formula	space group	method	remark	result
MgMn$_2$Se$_4$	Fd$\bar{3}$m	HSE06	-	calculated spin-resolved band gap (one channel) 2.70 eV
C$_6$H$_{15}$ClN$_2$S	P$\bar{1}$	r2SCAN+rVV10	-	hydrostatic pressure coefficient of the energy gap -25.6 meV/GPa; calculated volumetric deformation potential of the energy gap 0.34 eV; calculated derivative of the smallest direct gap with respect to ln V 0.38 eV; bulk modulus of elasticity 13.1 GPa
Ba$_2$Au$_3$In$_4$Sn	P$\bar{4}$m2	r2SCAN	-	main component V$_{zz}$ of the EFG tensor at Ba 3.96 ×10²¹ V/m²; EFG asymmetry parameter η at the Ba site 0.87; magnitude of e²qQ/h at the Ba site 22.6 MHz; highest ν$_{NQR}$(Ba) 12.6 MHz; main component V$_{zz}$ of the EFG tensor at Sn -16.1 ×10²¹ V/m²; EFG asymmetry parameter η at the Sn site 0.00
ZrRuIrSn	I$\bar{4}$m2	r2SCAN	-	ε$_2$^inter(3 eV) 25; ε$_2$^inter(5 eV) 14
Ba$_2$Au$_3$As	Fmmm	r2SCAN	metallic, and in good metals electrons carry most of the heat	ratio of bulk modulus to shear modulus 2.70; speed of longitudinal sound waves 2.95 km s⁻¹; transverse acoustic velocity 1.47 km s⁻¹; average sound velocity 1.65 km s⁻¹; Debye temperature θ$_D$ 161 K; minimum lattice thermal conductivity 0.35 W/m·K
Rb$_2$Y$_2$Se$_3$S	P3m1	r2SCAN+SOC	-	energy separation of the spin-split valence bands 0.00 meV; spin splitting Δ$_{CB}$ 0.00 meV
C$_{12}$H$_{16}$Cl$_6$N$_2$O$_3$	P2/c	r2SCAN+rVV10	-	mean Bader atomic volume of carbon 10.5 Å³; mean Bader atomic volume of hydrogen 3.2 Å³; mean Bader atomic volume of oxygen 20.1 Å³; mean Bader atomic volume of nitrogen 13.1 Å³; mean Bader atomic volume of chlorine 32.4 Å³
CsKNpO$_4$	I4mm	r2SCAN	-	distance between the nearest neptunium and oxygen atoms 1.90 angstrom; distance between the nearest potassium and oxygen atoms 2.87 angstrom; distance between the nearest cesium and oxygen atoms 2.99 angstrom
CdMn2Cl6	C2/m	r2SCAN+U+rVV10	-	electron effective mass parallel to the layers 0.51 mₑ; electron DOS mass m$_{de}$ 0.54 mₑ; effective conduction band density of states (300 K) 1e+19 per cm³; energy separation to the next conduction band of the same spin 0.08 eV; hole effective mass 2.3 mₑ; intralayer hole effective mass 1.6 mₑ
Hf$_2$Ti$_3$In	Pmc2$_1$	r2SCAN	-	net magnetic moment μ 0.0 Bohr magnetons per atom
Sc$_2$Mg$_2$AuCd$_3$	P$\bar{4}$m2	r2SCAN	-	real part of the dielectric function at 633 nm -2.5; imaginary part of the relative permittivity at 633 nm 10
platinum ditelluride (PtTe$_2$)	Cmcm	r2SCAN+rVV10	-	400–700 nm absorption cross section per volume of a sphere in water in the small-particle limit 14 μm²/μm³; 700–1350 nm absorption cross section per volume of a sphere in water in the small-particle limit 2.6 μm²/μm³
Y6RuIr5	Immm	r2SCAN	-	mean Bader atomic volume of yttrium 13.7 Å³; mean Bader atomic volume of ruthenium 23.7 Å³; mean Bader atomic volume of iridium 26.4 Å³
ScTiAl$_4$	F$\bar{4}$3m	r2SCAN	-	Sc atomic magnetic moment μ(Sc) 0.05 μB; Ti atomic magnetic moment μ(Ti) 0.85 μB; Al atomic magnetic moment μ(Al) -0.03 μB
Ra$_2$CuPoO$_6$	I4/mmm	r2SCAN+U	-	number of 3d electrons per copper atom in filled states 9.2; band center ε_3d − E$_{VBM}$ of occupied Cu states -3.61 eV; number of 6p electrons per polonium atom in filled states 1.3; band center ε_6p − E$_{VBM}$ of occupied Po states -4.84 eV; number of 2p electrons per oxygen atom in filled states 5.2; band center ε_2p − E$_{VBM}$ of occupied O states -1.89 eV
Ce$_2$GeAt$_2$	P$\bar{3}$m1	r2SCAN+rVV10	-	electron DOS mass m$_{de}$ 1.2 mₑ; effective conduction band density of states (300 K) 3.5e+19 per cm³; energy separation to the next conduction band of the same spin 0.00 eV; valence-band density-of-states effective mass 31 mₑ; VB effective density of states at 300 K 4.3e+21 per cm³; ΔE to next VB (same spin) 0.00 eV
C$_{15}$H$_{13}$Br$_3$N$_2$O$_3$	P$\bar{1}$	r2SCAN+rVV10	-	distance between the nearest hydrogen and oxygen atoms 0.98 angstrom; distance between the nearest hydrogen and nitrogen atoms 1.03 angstrom; distance between the nearest carbon and hydrogen atoms 1.08 angstrom; distance between the nearest carbon and oxygen atoms 1.23 angstrom; distance between the nearest carbon and nitrogen atoms 1.29 angstrom; shortest C–C bond length 1.38 angstrom
C$_{12}$H$_{12}$CuN$_2$O$_6$	Cc	r2SCAN+rVV10	-	number of 2p electrons per carbon atom in filled states 2.7; band center ε_2p − E$_{VBM}$ of occupied C states -5.55 eV; number of 2p electrons per oxygen atom in filled states 4.8; band center ε_2p − E$_{VBM}$ of occupied O states -3.79 eV
ZrVP	Pnma	r2SCAN	-	mean Bader atomic volume of zirconium 14.1 Å³; mean Bader atomic volume of vanadium 12.2 Å³; mean Bader atomic volume of phosphorus 19.6 Å³
Hf$_2$RhAu	C2/m	r2SCAN	-	real part of the dielectric function at 633 nm -3.5; imaginary part of the relative permittivity at 633 nm 18
CsK$_2$TeCl	Cmcm	r2SCAN+rVV10	-	number of 5p electrons per cesium atom in filled states 6.0; band center ε_5p − E$_{VBM}$ of occupied Cs states -8.82 eV; number of 3p electrons per potassium atom in filled states 6.0; band center ε_3p − E$_{VBM}$ of occupied K states -13.73 eV; number of 5s electrons per tellurium atom in filled states 1.8; band center ε_5s − E$_{VBM}$ of occupied Te states -8.98 eV
RhIrSe$_6$	P$\bar{1}$	r2SCAN	-	ε$_2$^inter(3 eV) 17; ε$_2$^inter(5 eV) 7.0
K$_2$Sn$_2$Ge$_2$O$_7$	P$\bar{3}$m1	r2SCAN	-	mean Bader atomic volume of potassium 19.3 Å³; mean Bader atomic volume of tin 26.1 Å³; mean Bader atomic volume of germanium 8.0 Å³; mean Bader atomic volume of oxygen 16.3 Å³
La$_{10}$Si$_3$Sb$_3$	P$\bar{6}$2m	r2SCAN	metallic, and in good metals electrons carry most of the heat	ratio of bulk modulus to shear modulus 1.83; speed of longitudinal sound waves 3.89 km s⁻¹; transverse acoustic velocity 2.18 km s⁻¹; average sound velocity 2.43 km s⁻¹; Debye temperature θ$_D$ 228 K; minimum lattice thermal conductivity 0.46 W/m·K
Ca$_2$CuAs$_2$	C2/m	r2SCAN	-	ρλ along the worst axis 433 ×10⁻¹⁶ Ω m²
Ba$_8$Pd$_2$PtIn	P2/m	r2SCAN	-	plasma energy ħω_p 1.74 eV; root-mean-square Fermi velocity 3.09 ×10⁵ m/s; electrical resistivity times electron MFP 53.1 ×10⁻¹⁶ Ω m²; ħω_p,min 1.50 eV; maximum plasma energy ħω_p 1.86 eV; ρλ along the most favorable axis 47.5 ×10⁻¹⁶ Ω m²
PdPt$_4$Te$_8$	R$\bar{3}$m	r2SCAN+rVV10	-	ε$_2$^inter(3 eV) 8.5; ε$_2$^inter(5 eV) 8.3
cesium monosilicide (CsSi)	I4$_1$/acd	r2SCAN	-	shortest Si–Si bond length 2.41 angstrom; distance between the nearest cesium and silicon atoms 3.74 angstrom
KPuP$_2$S$_7$	P2$_1$/c	r2SCAN	-	stiffness matrix element C$_{44}$ 14.2 GPa; stiffness matrix element C$_{55}$ 12.0 GPa; stiffness matrix element C$_{66}$ 6.6 GPa; stiffness matrix element C$_{15}$ -0.6 GPa; stiffness matrix element C$_{25}$ 1.2 GPa; stiffness matrix element C$_{35}$ -0.4 GPa
Sr$_2$Ni$_2$Zn$_3$	C2/m	r2SCAN	-	ρλ along the worst axis 26.1 ×10⁻¹⁶ Ω m²
C$_8$H$_{12}$CoN$_2$O$_4$S	Pmc2$_1$	r2SCAN+rVV10	-	electron band mass 33.00 mₑ
AuPuO$_5$	P$\bar{1}$	r2SCAN	-	net magnetic moment μ 0.0 Bohr magnetons per atom